First-principles data

WC predicts that zinc-blende aluminum arsenide in F-43m, cubic ((110) biaxial strain, ε_∥ = -2.4%, ε_⊥ = 0) has a harmonic mean of the directional hole effective masses of 0.248 m_0.
r²SCAN+D3(BJ) gives NaCl-type barium sulfide (biaxially strained by +0.5% in the (001) plane) a harmonic mean of the directional hole effective masses of 0.594 m_0, a total energy per atom referenced to zero strain of 0.405 meV atom⁻¹ and a ⟨σ_∥⟩ (tension positive) of 0.565 GPa.
PBE gives spinel Al2MgSe4 a harmonic mean of the directional hole effective masses of 0.642 m_0.
LDA gives STeZn2 in P-4m2, tetragonal (biaxially strained by +3.6% in the (001) plane) a harmonic mean of the directional hole effective masses of 0.222 m_0, a total energy per atom referenced to zero strain of 14.63 meV atom⁻¹ and a ⟨σ_∥⟩ (tension positive) of 2.761 GPa.
TASK predicts that lead magnesium tungstate in Fm-3m, cubic has a harmonic mean of the directional hole effective masses of 0.532 m_0.
PBEsol predicts that NaCl-type strontium telluride (biaxially strained by -1.2% in the (110) plane) has a harmonic mean of the directional hole effective masses of 0.323 m_0, a G_H of 22.58 GPa, an E_Hill of 56.58 GPa, a total energy per atom referenced to zero strain of 2.388 meV atom⁻¹ and a ⟨σ_∥⟩ (tension positive) of -0.881 GPa.
MS2 gives zinc-blende gallium phosphide a harmonic mean of the directional hole effective masses of 0.233 m_0. When it is measured, the hole mass is 0.6 m_e (cubic).
LDA (VWN) predicts that T2-Al2C2Mg in P-3m1, trigonal (biaxially strained by +1.6% in the (11-20) plane) (remark: doubtful) has a harmonic mean of the directional hole effective masses of 0.619 m_0.
r²SCAN+rVV10 gives wurtzite cadmium selenide (biaxially strained by -2% in the (0001) plane) a harmonic mean of the directional hole effective masses of 0.258 m_0. In the lab, unstrained CdSe (P63mc) shows a hole mass of 0.6 m_e (density-of-states).
PBEsol predicts that cubic boron phosphide (under 4 GPa) has a harmonic mean of the directional hole effective masses of 0.277 m_0.
PBE+D3(BJ)+SOC gives cubic barium stannate (under 5 GPa) (remark: doubtful) a harmonic mean of the directional hole effective masses of 0.972 m_0.
LDA predicts that barium molybdenum tungsten oxide (Ba2MoWO8) in I-4, tetragonal (remark: doubtful) has a harmonic mean of the directional hole effective masses of 2.724 m_0.
LDA predicts that fluorite ceria (under 5 GPa) has a harmonic mean of the directional hole effective masses of 1.282 m_0.
PBEsol+D3 gives hexagonal La2O2S in P-3m1 (at 16 GPa) a harmonic mean of the directional hole effective masses of 1.601 m_0.
PBEsol predicts that GaAl2P2As in P3m1 has a harmonic mean of the directional hole effective masses of 0.270 m_0.
TPSS predicts that zinc-blende ZnSe in F-43m has a harmonic mean of the directional hole effective masses of 0.246 m_0. Measurements on ZnSe (F-43m) find a hole mass of 0.6 m_e (density-of-states).
PBE+D4+U predicts that sphalerite (zinc sulfide) (uniaxial strain ε = +2% along [110]) has a harmonic mean of the directional hole effective masses of 0.407 m_0, a total energy per atom referenced to zero strain of 2.019 meV atom⁻¹ and a uniaxial tensile stress (negative in compression) of 1.811 GPa. Experimentally, unstrained ZnS (zincblende, F-43m) has a hole mass of 0.59 m_e (300 K).
WC predicts that Cd2SSe in P-4m2, tetragonal (biaxially strained by -2.4% in the (001) plane) has a harmonic mean of the directional hole effective masses of 0.169 m_0.
PBEsol predicts that gallium aluminum nitride (GaAl2N3) in I4/mmm, tetragonal (biaxially strained by -2.25% in the (100) plane) (remark: doubtful) has a harmonic mean of the directional hole effective masses of 0.601 m_0.
PBEsol gives yttrium aluminum nitride (YAlN2) in P3m1, trigonal (biaxially strained by +3% in the (0001) plane) (remark: doubtful) a harmonic mean of the directional hole effective masses of 1.744 m_0.
PBEsol gives scandium indium nitride (ScInN2) in P3m1, trigonal a harmonic mean of the directional hole effective masses of 0.529 m_0, a G_H of 41.36 GPa, an E_Hill of 111.9 GPa, an elastic constant C11 of 224.5 GPa and an elastic constant C12 of 129.5 GPa.
PBE+D3(BJ) gives magnesium zinc oxide (MgZn2O3) in I-4m2, tetragonal a harmonic mean of the directional hole effective masses of 0.709 m_0.
r2SCAN predicts that hexagonal Li3P in P63/mmc (-1% biaxial strain in the (11-20) plane) has a harmonic mean of the directional hole effective masses of 0.678 m_0, a total energy per atom referenced to zero strain of 1.047 meV atom⁻¹ and a ⟨σ_∥⟩ (tension positive) of -1.099 GPa.
PBE predicts that SiC in P3m1 (at 2.5 GPa) has a harmonic mean of the directional hole effective masses of 0.572 m_0. As measured, SiC (phase not stated) at ambient pressure has a hole mass of 1 m_e (mean value).